Calculated properties

## amorphous In-Zn oxide (In:Zn = 1:2), Zn atom (bonded to 4 O at 1.94 to 2.06 Å), defect-free, quenched sample 5
HSE06 on r2SCAN geometries results
remark: such values missed their lab check; a learned potential made the glass
C_Q(⁶⁷Zn): 38.8 MHz